Calculated properties

With GW (G₀W₀@r²SCAN), we obtain for Zn₂Mo₃O₈ (P6₃mc) (start: r²SCAN) a calculated band gap of 2.93 eV. Experimentally, it has a band gap of 1.9 eV.
With HSE06 hybrid DFT, we obtain for Ga15RuON15 (Cm) a calculated band gap of 1.50 eV.